DFT results

| formula | system | method | remark | result |
|---|---|---|---|---|
| interstitial C near the interface of SiO2 on the polar faces of 4H-SiC (model 3) | 1.3 Å into the amorphous SiO2 from interface 1, the Si face, (0001), of 4H-SiC against SiO2, bonded to 1 O + 1 Si at charge +2, bonded to 1 O + 2 Si at charge -2 | HSE06 hybrid DFT | one site in one model | net spin moment (charge state -1) 1 μB; length of the C atom's shortest bond, to O (charge state -1) 1.336 Å; intrinsic atomic orbital (IAO) charge of the C atom (charge state -1) -0.39 e; largest Hirshfeld spin of one atom, on C (charge state -1) 0.51 μB |
| an O vacancy with 2 N in place of 2 O beside it near the interface of amorphous SiO2 on amorphous InGaZnO4 | 1.6 Å into the amorphous SiO2 from interface 1 | HSE06 hybrid DFT | one site in one model | net spin moment (charge state +3) 1 μB; largest Hirshfeld spin of one atom, on N (charge state +3) 0.57 μB |